crystal; symmetry; case; method; lattice constant a [Å]; lattice constant c [Å]; density [g/cm³]; mean distance to the nearest neighbour [Å]; shortest distance from Cd to its first shell of neighbours [Å]; longest distance from Cd to its first shell of neighbours [Å]
tetragonal CdMgSTe; #119; under 4 GPa; r²SCAN; 5.623; 11.18; 5.572; 2.627; 2.601; 2.986